Calculated properties

Q: What does r2SCAN+rVV10 with PBEsol's Born charges and ε∞ give for rutile TiO₂–GeO₂ with (001) superlattice ordering (1 and 1 cation planes in turn, stress-free, space group Cmmm, the ideal rutile cell's axes a ≤ b, single domain at 0 K and fixed strain) (remark: this method missed its lab check; undoped rutile TiO2 comes out much too soft)?
A: The directionally averaged static relative permittivity εr is 52.5, the out-of-plane static dielectric constant is 99.8, the zero-frequency relative permittivity along a is 28.8, the static permittivity εb is 28.8 and the static relative permittivity along the c axis is 99.8.